Calculated properties

Formula; System; Functional; Remark; Common logarithm of the forward reaction rate coefficient (per second, from the adsorbed state) at 250 °C
a-SiO₂ with a surface OH coverage of 4.1 per nm²; "reaction O-[C5H13O2Si]* + HfCp(NMe2)3 → O-Hf(C5H5)(NMe2)2* + [C5H13O2Si]NMe2 (HfCp(NMe2)3 = (cyclopentadienyl)tris(dimethylamido)hafnium) at a full inhibitor layer of trimethoxy(propyl)silane (bound by Si(nPr)(OMe)3 + H* → SiC5H13O2* + CH4O; 2.8 per nm²), 1.45 nm² cell, gas at 10 Pa"; transition-state theory on ωB97M-V//r²SCAN+rVV10; "not checked against measurements; from a constrained structure, not a true saddle; one patch of a glass that a learned potential made; the slab has a lower form; with estimated vibrations"; -27.5
amorphous Si3N4 with 4.3 NH2 and 4.3 NH per nm², carrying the product of N-H* + Mo(NtBu)2(NMe2)2 → N-Mo(NtBu)2(NMe2)* + HNMe2; reaction Mo(NtBu)2(NMe2)* + H2 → MoH(NtBu)(NHtBu)(NMe2)*, 2.33 nm² cell, gas at 10 Pa; transition-state theory on rev-vdW-DF2//r²SCAN+rVV10; "not checked against measurements; its edge-sharing tetrahedra may be unusually reactive; one patch of a glass that a learned potential made; the slab has a lower form; with estimated vibrations"; -1.6